DFT results

hybrid DFT (HSE06) gives TaTiSi in P4/mbm (1 + 1 superlattice) a calculated energy band gap of 0.0 eV. hybrid DFT (HSE06) gives Al2CoIr in P4/mmm, No. 123 (superlattice with a 4 + 4 repeat) a calculated energy band gap of 0.0 eV. r²SCAN+SOC gives Al3Nb2Pt3 in Pmmm, No. 47 (superlattice with a 1 + 1 repeat) a calculated energy band gap of 0.0 eV. rMS-RPBEl gives AuCdTi2 in P21/m, No. 11 (superlattice with a 4 + 4 repeat) a calculated energy band gap of 0.0 eV. rVV10 predicts that FeHf3Se2Zr3 in P-62m, No. 189 (superlattice with a 1 + 1 repeat) has a calculated energy band gap of 0.0 eV. hybrid DFT (HSE06) gives ordered PdPbSe0.5S0.5 in Pc, No. 7 (superlattice with a 2 + 2 repeat) a calculated energy band gap of 0.0 eV. hybrid DFT (HSE06) gives As2CuLaNaNi in P3m1, No. 156 (superlattice with a 1 + 1 repeat) a calculated energy band gap of 0.0 eV. DFT (r2SCAN) predicts that PdPtTe2 in P-6m2, No. 187 (superlattice with a 4 + 4 repeat) has a calculated energy band gap of 0.0 eV. DFT (PBEsol) predicts that As2BaCoRh in I-4m2, No. 119 has a calculated energy band gap of 0.0 eV. hybrid DFT (HSE06) predicts that A15 Nb3Si has a calculated energy band gap of 0.0 eV. In the lab, Nb3Si (Pm-3n) shows a band gap of 0 eV (A15, a metal, no gap). hybrid DFT (HSE06) gives GeNi2SiTi in I4mm, No. 107 (superlattice with a 1 + 1 repeat) a calculated energy band gap of 0.0 eV. DFT (r2SCAN) predicts that As2Cd in I4122, No. 98 has a calculated energy band gap of 0.6 eV. Experimentally, it has a band gap of 1.0 eV (approximate value, crystalline). evGW0@r²SCAN gives YTaO4 in Cmc21 a calculated energy band gap of 5.7 eV. Experimentally, YTaO4 (phase not stated) has an optical gap of 5.2 eV (luminescence excitation spectrum). MS2 predicts that BiCu4SbSn2 in P-6m2, No. 187 (superlattice with a 1 + 1 repeat) has a calculated energy band gap of 0.0 eV. GW (G0W0 from r²SCAN) predicts that ordered CuAl0.5In0.5Br4 in C2, No. 5 (superlattice with a 1 + 1 repeat) has a calculated energy band gap of 3.3 eV. BLYP gives Nb2Pd3Pt3 in Pmmm, No. 47 (superlattice with a 1 + 1 repeat) a calculated energy band gap of 0.0 eV. hybrid DFT (HSE06) gives BiCs2SbTe4 in Pm, No. 6 (superlattice with a 1 + 1 repeat) a calculated energy band gap of 1.2 eV. PBEsol+D3 gives BiBrSr2 in R-3m, No. 166 a calculated energy band gap of 0.8 eV. r²SCAN+SOC gives ordered Nb3Te0.5S0.5 in Pm-3, No. 200 (superlattice with a 1 + 1 repeat) a calculated energy band gap of 0.0 eV. DFT-LDA predicts that ordered ZnSe0.5S0.5 in P-4m2, No. 115 (superlattice with a 1 + 1 repeat) has a calculated energy band gap of 1.3 eV. hybrid DFT (HSE06) gives NiRhTa2 in Pmm2, No. 25 (superlattice with a 3 + 3 repeat) a calculated energy band gap of 0.0 eV. DFT (r2SCAN) gives S2Sn in I-42d, No. 122 a calculated energy band gap of 2.4 eV. When S2Sn (P-3m1) is measured, the band gap is 2.2 eV (298 K, direct). HSEsol gives PtSi2Zr in Cmcm, No. 63 a calculated energy band gap of 0.0 eV. hybrid DFT (HSE06) gives MgZrCo2Ni2 in P-4m2 (2 + 2 superlattice) a calculated energy band gap of 0.0 eV. hybrid DFT (HSE06) predicts that Na2ZnFeF6 in C2/m (1 + 1 superlattice) has a calculated energy band gap of 3.1 eV. WC gives AsIr2LaSi in I4mm, No. 107 a calculated energy band gap of 0.0 eV. PBEsol0 predicts that RbSScSe in Pm, No. 6 (superlattice with a 1 + 1 repeat) has a calculated energy band gap of 3.2 eV. hybrid DFT (HSE06) gives ordered CuAl0.5Ga0.5S2 in I-4, No. 82 (superlattice with a 1 + 1 repeat) a calculated energy band gap of 2.6 eV. DFT-LDA gives NOTi4Zn2 in Amm2, No. 38 (superlattice with a 1 + 1 repeat) a calculated energy band gap of 0.0 eV. DFT (PBEsol) predicts that Ag2AlCo4Sn in P4/mmm, No. 123 (superlattice with a 1 + 1 repeat) has a calculated energy band gap of 0.0 eV. GFN1-xTB (tight binding) predicts that AgBr2Cu2I2 in Cmm2, No. 35 (superlattice with a 1 + 1 repeat) has a calculated energy band gap of 0.0 eV. DFT (PBEsol) predicts that Cu4GaInMnZn in P4mm, No. 99 (superlattice with a 2 + 2 repeat) has a calculated energy band gap of 0.0 eV.